Calculated properties

formula  space group  system  theory  result
BiMoSbSe5  No. 1  -  r²SCAN+rVV10  density 6.25 g/cm³; energy above competing phases 44 meV/atom; cohesive energy 3.57 eV/atom
WGa9  No. 123  -  DFT (r2SCAN)  density 6.75 g/cm³; energy above competing phases 219 meV/atom; cohesive energy 3.18 eV/atom; states at Fermi level 0.47 per eV per atom
CuMgO2  No. 123  -  r²SCAN+U  density 4.96 g/cm³; energy above competing phases 328 meV/atom
ScAlNb2Te6  No. 156  -  r²SCAN+rVV10  density 6.01 g/cm³; energy above competing phases 38 meV/atom; cohesive energy 4.40 eV/atom; states at Fermi level 0.12 per eV per atom
ZrFe2Cu  No. 166  -  DFT (r2SCAN)  density 7.78 g/cm³; energy above competing phases 126 meV/atom; cohesive energy 4.77 eV/atom; states at Fermi level 0.62 per eV per atom
YAgIn  No. 62  no spin  DFT (r2SCAN)  density 7.32 g/cm³; cohesive energy 3.63 eV/atom; states at Fermi level 0.447 per eV per atom
TiV5Ga2  No. 132  -  DFT (r2SCAN)  density 6.39 g/cm³; cohesive energy 4.48 eV/atom; states at Fermi level 0.844 per eV per atom
CuBe2GaSe4  I-4  -  DFT (r2SCAN)  density 5.02 g/cm³; energy above competing phases 18 meV/atom; cohesive energy 3.79 eV/atom
Bi2TeSe5  Pm  -  r²SCAN+rVV10  density 7.40 g/cm³; energy above competing phases 118 meV/atom; cohesive energy 2.80 eV/atom; states at Fermi level 0.26 per eV per atom
Y4FeAs4O  No. 7  -  r²SCAN+rVV10  density 5.68 g/cm³; energy above competing phases 57 meV/atom; cohesive energy 5.57 eV/atom; states at Fermi level 0.16 per eV per atom
Ni2Au  No. 13  -  DFT (r2SCAN)  density 13.43 g/cm³; energy above competing phases 38 meV/atom; cohesive energy 4.20 eV/atom; states at Fermi level 0.74 per eV per atom
MoTe3  No. 2  no spin  r²SCAN+rVV10  density 6.92 g/cm³; cohesive energy 3.59 eV/atom; states at Fermi level 0.22 per eV per atom
MnGa2Si3  No. 8  -  DFT (r2SCAN)  density 5.00 g/cm³; energy above competing phases 99 meV/atom; cohesive energy 3.84 eV/atom; states at Fermi level 0.31 per eV per atom
TiMnAs  Pnma  -  DFT (r2SCAN)  density 6.74 g/cm³; energy above competing phases -54 meV/atom; cohesive energy 4.35 eV/atom; states at Fermi level 0.26 per eV per atom
FePdSnGeS4  No. 29  -  r²SCAN+rVV10  density 5.64 g/cm³; energy above competing phases 66 meV/atom; cohesive energy 4.12 eV/atom
Au4PCl  P3  -  r²SCAN+rVV10  density 11.51 g/cm³; energy above competing phases 80 meV/atom; cohesive energy 3.49 eV/atom; states at Fermi level 0.21 per eV per atom